{"formula": "Ge(111) surface whose outermost atoms are each bonded to one terminal H", "case": "ordered monolayer of the alkene C14H28 (Ge-H* + R-CH=CH2 → Ge-CH2CH2R*, R = dodecyl), grafting density 4.81 molecules/nm², 2 per simulation cell", "xc": "rev-vdW-DF2", "remark": "this kind of calculation missed its lab check; such changes were mostly too negative", "change in work function on coating (the step in the vacuum level, with no band bending) [eV]": -0.88}
{"formula": "clean Ir(111)", "case": "ordered monolayer of the alkyne C8H6 (R-C≡CH → RCC* + ½ H2, R = phenyl), grafting density 4.49 molecules/nm², 2 per simulation cell", "xc": "optB88-vdW on rev-vdW-DF2 geometries", "remark": "this kind of calculation missed its lab check; such changes were mostly too negative; noisy by about 0.05 eV", "change in work function on coating [eV]": -2.43}
{"formula": "clean Cu(100)", "case": "ordered monolayer of the carboxylic acid C12H25NO2 (R-COOH → RCOO* + ½ H2, R = 11-aminoundecyl), grafting density 5.26 molecules/nm², 2 per simulation cell", "xc": "BEEF-vdW on rev-vdW-DF2 geometries", "remark": "this kind of calculation missed its lab check; such changes were mostly too negative", "change in work function on coating [eV]": -1.55}
{"formula": "4H-SiC(0001), with one OH on each top Si atom", "case": "ordered monolayer of the silanetriol C6H3F5O3Si (O-H* + R-Si(OH)3 → O-Si(OH)2R* + H2O, R = pentafluorophenyl), 3.49 molecules per nm², 2 per cell", "xc": "r2SCAN+rVV10 on rev-vdW-DF2 geometries", "remark": "this kind of calculation missed its lab check; on the hexagonally stacked one of this polytype's two terraces; such changes were mostly too negative; the silanes aren't cross-linked; the uncoated slab has two close forms, which differ in work function", "change in work function on coating (the step in the vacuum level, with no band bending) [eV]": 1.27}